Computed values

Crystal; Symmetry; Case; Theory; Remark; Result
ScAuAg; P4/nmm; (100) surface, 7.0 Å film; mTASK; -; electronic DOS in a window of about ±0.2 eV centered on the Fermi energy 0.425 states/eV per atom
Ba2Au2SnAs; P-6m2; -; GGA-PBEsol; -; electronic DOS in a window of about ±0.2 eV centered on the Fermi energy 0.548 states/eV per atom
Pd3In2Sb; Cmcm; (110) facet, 12.2 Å slab; optB86b-vdW; -; electronic DOS in a window of about ±0.2 eV centered on the Fermi energy 0.485 states/eV per atom
Mg5Rh6Sn; Cmmm; (010) facet, 19.7 Å slab; r²SCAN; doubtful; electronic DOS in a window of about ±0.2 eV centered on the Fermi energy 0.458 states/eV per atom
MgBi2; C2/m; (100) facet, 10.2 Å slab; GGA-PBEsol; -; electronic DOS in a window of about ±0.2 eV centered on the Fermi energy 0.544 states/eV per atom
MgNi2Si2; I4/mmm; (100) facet, 7.6 Å slab; r2SCAN+rVV10; -; electronic DOS in a window of about ±0.2 eV centered on the Fermi energy 0.476 states/eV per atom
TaNb2W2Mo; -; slab cut parallel to the (100) plane, film thickness ~10 Å, plane indexed on the ordered lattice, Co replacing the outermost Mo atoms; r²SCAN; -; "electronic DOS in a window of about ±0.2 eV centered on the Fermi energy 0.893 states/eV per atom; spin polarization P close to the Fermi level -4.39 %; highest spin moment of any atom 1.805 Bohr magnetons"
Ba2MgAu6Si; R-3m; -; SG4; doubtful; electronic DOS in a window of about ±0.2 eV centered on the Fermi energy 0.371 states/eV per atom
ScAu2Zn; Fm-3m; (110) facet, 6.9 Å slab; r2SCAN+D3(BJ)-ATM; -; electronic DOS in a window of about ±0.2 eV centered on the Fermi energy 0.443 states/eV per atom
V3S4; C2/m; (110) facet, 15.3 Å slab; GGA-PBEsol; not the ground state; "electronic DOS in a window of about ±0.2 eV centered on the Fermi energy 0.622 states/eV per atom; spin polarization P close to the Fermi level 18.76 %; highest spin moment of any atom 1.336 Bohr magnetons"
Sc2AgGa2; C2/m; (010) facet, 8.5 Å slab; rMS-RPBEl; -; electronic DOS in a window of about ±0.2 eV centered on the Fermi energy 0.810 states/eV per atom
AgCu3In; P-1; (001) facet, 6.1 Å slab; GGA-PBEsol; doubtful; electronic DOS in a window of about ±0.2 eV centered on the Fermi energy 0.385 states/eV per atom
SrScP; P4/nmm; -; HSE03; -; electronic DOS in a window of about ±0.2 eV centered on the Fermi energy 0.621 states/eV per atom
Y5GaAl4; P4/mmm; (110) facet, 5.0 Å slab; DFT-LDA; -; electronic DOS in a window of about ±0.2 eV centered on the Fermi energy 0.814 states/eV per atom
La3P2; R-3m; (11-20) surface, 4.1 Å film; WC; -; electronic DOS in a window of about ±0.2 eV centered on the Fermi energy 1.374 states/eV per atom
IrNi5; P-62m; (10-10) facet, 11.3 Å slab; DFT-LDA; -; "electronic DOS in a window of about ±0.2 eV centered on the Fermi energy 1.787 states/eV per atom; spin polarization P close to the Fermi level -41.67 %; highest spin moment of any atom 0.728 Bohr magnetons"
VMo2B2; P4/mbm; (101) facet, 6.9 Å slab; GGA-PBEsol; -; electronic DOS in a window of about ±0.2 eV centered on the Fermi energy 0.618 states/eV per atom
FePdNi4; C2/m; (100) facet, 3.8 Å slab; r²SCAN; -; "electronic DOS in a window of about ±0.2 eV centered on the Fermi energy 0.715 states/eV per atom; spin polarization P close to the Fermi level -63.08 %; highest spin moment of any atom 3.157 Bohr magnetons"
Mg2Y3Au3Zn; Amm2; (010) facet, 19.5 Å slab; r2SCAN+SOC; -; electronic DOS in a window of about ±0.2 eV centered on the Fermi energy 0.755 states/eV per atom
MgZrZn2; -; (110) film, about 9 Å thick, with Li for the outermost Mg; r²SCAN; -; electronic DOS in a window of about ±0.2 eV centered on the Fermi energy 0.617 states/eV per atom
Ba2AgCu; R3m; (11-20) facet, 9.2 Å slab; SG4; -; electronic DOS in a window of about ±0.2 eV centered on the Fermi energy 0.732 states/eV per atom
Cu4As; I4/m; (110) facet, 4.1 Å slab; WC; -; electronic DOS in a window of about ±0.2 eV centered on the Fermi energy 0.566 states/eV per atom
Au4Ag3In2; C2/m; (100) facet, 8.8 Å slab; HSE; doubtful; electronic DOS in a window of about ±0.2 eV centered on the Fermi energy 0.259 states/eV per atom
In2PAs; P4/mmm; (110) surface, 11.1 Å film; GGA-PBEsol; doubtful; electronic DOS in a window of about ±0.2 eV centered on the Fermi energy 0.590 states/eV per atom
AgCu; P4/nmm; -; optPBE-vdW; -; electronic DOS in a window of about ±0.2 eV centered on the Fermi energy 0.290 states/eV per atom
Ca3Ga4Si2; C2/m; (001) facet, 16.5 Å slab; r²SCAN; -; electronic DOS in a window of about ±0.2 eV centered on the Fermi energy 0.252 states/eV per atom
LaPdSn; Pnma; (001) facet, 15.8 Å slab; MS-PBEl; -; electronic DOS in a window of about ±0.2 eV centered on the Fermi energy 0.627 states/eV per atom
YNi2Ga; -; slab cut parallel to the (11-20) plane, ~12 Å thick, indexed on the ordered crystal's axes; r²SCAN; -; electronic DOS in a window of about ±0.2 eV centered on the Fermi energy 0.680 states/eV per atom
Sc5Cu4Al; P4/mmm; (110) facet, 9.1 Å slab; BEEF-vdW; -; electronic DOS in a window of about ±0.2 eV centered on the Fermi energy 0.966 states/eV per atom
LiNi2Si; Fm-3m; (110) facet, 7.7 Å slab; r2SCAN+rVV10; -; electronic DOS in a window of about ±0.2 eV centered on the Fermi energy 0.414 states/eV per atom
Hf3Ru2Ni; P4/mmm; (110) facet, 6.8 Å slab; optPBE-vdW; -; electronic DOS in a window of about ±0.2 eV centered on the Fermi energy 0.753 states/eV per atom
YRu4P2; P42/mnm; (001) surface, 7.5 Å film; vdW-DF2; -; electronic DOS in a window of about ±0.2 eV centered on the Fermi energy 1.060 states/eV per atom